According to transition-state theory on HSE06-D3(BJ)//r2SCAN+rVV10, H2 adsorbed on amorphous HfO2 with 6.7 OH per nm², carrying the product of Ru(chd)(CO)3 → Ru(chd)(CO)2* + CO (1.19 nm² cell, gas at 10 Pa) (remark: not checked against measurements; one patch of a glass that a learned potential made) has a base-10 logarithm of the equilibrium fractional coverage of the intact adsorbate at 250 °C, without reactions of -7.6.

At the transition-state theory on optB88-vdW//r2SCAN+rVV10 level, bis(ethylcyclopentadienyl)ruthenium adsorbed on a full inhibitor layer of (dimethylamino)trimethylsilane (bound by SiMe3(NMe2) → SiC5H14N* + ½ H2; 2.2 per nm²), less one molecule per cell, on bare Ru(10-10) (0.92 nm² cell, gas at 10 Pa) (remark: not checked against measurements; crowded by its periodic images; its electronic state is in doubt; r2SCAN+rVV10's magnetism here may be an artefact; with estimated vibrations) shows a base-10 logarithm of the equilibrium fractional coverage of the intact adsorbate at 250 °C, without reactions of -1.1.